{"compound": "a-Al2O3 with F coverage of 7.2 nm⁻²", "system": "surface Al atom (bonded to F and 3 O, and to C of the adsorbate; 1.4 Å below the adsorbate-free surface's top heavy atom) beside intact adsorbed AlEt3, coverage 0.90 per nm²", "method": "HSE06 ΔSCF on r2SCAN+rVV10 geometries", "remark": "its lab check passed, but had no case like this; one small patch, and a learned potential made the glass; the surface is metastable, as it has a lower form; partly dissociated, with a bond stretched by over 18%; its calibration, in a metal, may not carry over; a bond of the surface opens", "Al 2p3/2 core ionization energy (relative to the vacuum level of the surface with no adsorbate, calibrated using one experimental peak) [eV]": 80.86}
{"compound": "polar orthorhombic (Pca21) Hf0.5Zr0.5O2 with B on 6.25% of the cation sites and compensating vacancies on 1.56% of the O sites", "system": "stress-free, one quasi-random Hf15Zr15B2O63 cell", "method": "r2SCAN+rVV10", "cell volume normalized per cation site [Å3]": 33.49, "mean polar shift of the anions from ideal fluorite positions [Å]": 0.251}